{"formula": "Ca2Co2RhIr2B4", "sg": "Fmmm, No. 69", "case": "193Ir Mössbauer resonance", "xc": "r²SCAN", "Ir isomer shift δ (vs. Ir metal) [mm/s]": 1.11}
{"formula": "BaIrAl3", "sg": "Imma, No. 74", "case": "193Ir Mössbauer resonance", "xc": "r²SCAN", "Ir isomer shift δ (vs. Ir metal) [mm/s]": 0.65}
{"formula": "K2AgIrBr6", "sg": "R-3, No. 148", "case": "193Ir Mössbauer resonance", "xc": "r2SCAN+rVV10", "Ir isomer shift δ (vs. Ir metal) [mm/s]": -2.08}
{"formula": "6H-LiBa3Ir2O9", "case": "193Ir Mössbauer resonance", "xc": "r²SCAN", "Ir isomer shift δ (vs. Ir metal) [mm/s]": 0.44}
{"formula": "IrAu2Sn4", "sg": "C2/m, No. 12", "case": "193Ir Mössbauer resonance", "xc": "r²SCAN", "Ir isomer shift δ (vs. Ir metal) [mm/s]": -0.50}
{"formula": "RhIrTe4", "sg": "P2/m, No. 10", "case": "193Ir Mössbauer resonance", "xc": "r2SCAN+rVV10", "Ir isomer shift δ (vs. Ir metal) [mm/s]": -0.33}
{"formula": "NaAg2IrCl6", "sg": "R-3", "case": "193Ir Mössbauer spectrum", "xc": "r²SCAN", "Ir isomer shift δ (vs. Ir metal) [mm/s]": -2.00}
{"formula": "Ca2IrAl3", "sg": "R-3m, No. 166", "case": "193Ir Mössbauer resonance", "xc": "r²SCAN", "Ir isomer shift δ (vs. Ir metal) [mm/s]": 0.20}
{"formula": "Ir2AuZn4", "sg": "Cmmm, No. 65", "case": "193Ir Mössbauer resonance", "xc": "r²SCAN", "Ir isomer shift δ (vs. Ir metal) [mm/s]": -0.92}
{"formula": "CaHfIrO6", "sg": "P-31c, No. 163", "case": "193Ir Mössbauer resonance", "xc": "r²SCAN", "Ir isomer shift δ (vs. Ir metal) [mm/s]": 0.79}
{"formula": "Ti3IrCu2", "sg": "Cmmm", "case": "193Ir Mössbauer spectrum", "xc": "r²SCAN", "Ir isomer shift δ (vs. Ir metal) [mm/s]": 1.75}
{"formula": "La3RhIrPtSn3", "sg": "P-6", "case": "193Ir Mössbauer spectrum", "xc": "r²SCAN", "Ir isomer shift δ (vs. Ir metal) [mm/s]": 1.08}
{"formula": "Y2Rh3Ir", "sg": "R-3m, No. 166", "case": "193Ir Mössbauer resonance", "xc": "r²SCAN", "Ir isomer shift δ (vs. Ir metal) [mm/s]": 1.38}
{"formula": "Ti12IrIn3", "sg": "P4/mmm, No. 123", "case": "193Ir Mössbauer resonance", "xc": "r²SCAN", "Ir isomer shift δ (vs. Ir metal) [mm/s]": 2.02}
{"formula": "SnIrTe4", "sg": "C2/m, No. 12", "case": "193Ir Mössbauer resonance", "xc": "r2SCAN+rVV10", "Ir isomer shift δ (vs. Ir metal) [mm/s]": -0.80}
{"formula": "Sr3IrSn3", "sg": "C2/m, No. 12", "case": "193Ir Mössbauer resonance", "xc": "r²SCAN", "Ir isomer shift δ (vs. Ir metal) [mm/s]": -0.03}
{"formula": "PtIrTe4", "sg": "P2/m, No. 10", "case": "193Ir Mössbauer resonance", "xc": "r2SCAN+rVV10", "Ir isomer shift δ (vs. Ir metal) [mm/s]": -0.49}
{"formula": "WRh3Ir2", "sg": "Pmmn, No. 59", "case": "193Ir Mössbauer resonance", "xc": "r²SCAN", "Ir isomer shift δ (vs. Ir metal) [mm/s]": 0.61}
{"formula": "Ba2IrGa7", "sg": "P-4m2, No. 115", "case": "193Ir Mössbauer resonance", "xc": "r²SCAN", "Ir isomer shift δ (vs. Ir metal) [mm/s]": 0.06}
{"formula": "Hf2FeIr", "sg": "P4/mmm, No. 123", "case": "193Ir Mössbauer resonance", "xc": "r²SCAN", "Ir isomer shift δ (vs. Ir metal) [mm/s]": 1.38}
{"formula": "Ba6RhIr", "sg": "C2/m, No. 12", "case": "193Ir Mössbauer resonance", "xc": "r2SCAN+rVV10", "Ir isomer shift δ (vs. Ir metal) [mm/s]": 3.07}
{"formula": "Zr3NiIr2GaAl2", "sg": "Amm2, No. 38", "case": "193Ir Mössbauer resonance", "xc": "r²SCAN", "Ir isomer shift δ (vs. Ir metal) [mm/s]": 1.87}
{"formula": "Y2IrCu3Ge4", "sg": "P-4m2, No. 115", "case": "193Ir Mössbauer resonance", "xc": "r²SCAN", "Ir isomer shift δ (vs. Ir metal) [mm/s]": -0.08}
{"formula": "IrPd2Sn4", "sg": "R-3m, No. 166", "case": "193Ir Mössbauer resonance", "xc": "r²SCAN", "Ir isomer shift δ (vs. Ir metal) [mm/s]": -0.19}